Computed values

CuAl2 (space group I4/mcm), pair of substitutional titanium (replacing aluminum) and interstitial hydrogen atoms, θ phase structure, 96-site supercell, 3.87 Å apart, sharing 1 host neighbour, H beside 2 Al | r2SCAN | shortest H-Al distance 1.64 Å
Al (space group Fm-3m), pair of substitutional silicon (replacing aluminum) and interstitial hydrogen atoms, 108-site supercell, pair separation 3.29 Å, 3 common host neighbors, H coordinated by 6 Al | r2SCAN | shortest H-Al distance 1.97 Å